DFT results

| Crystal | Case | Method | Remark | E_seg vs. substitutional solute in bulk NiAl (E_seg < 0: segregation favored) [eV] |
|---|---|---|---|---|
| NiAl (CsCl prototype), Σ5 (210)[001] symmetric tilt GB, W on Al site | replacing Al at the most open boundary site, coverage of one solute atom per 0.73 nm² | r2SCAN meta-GGA | not checked against measurements | -0.47 |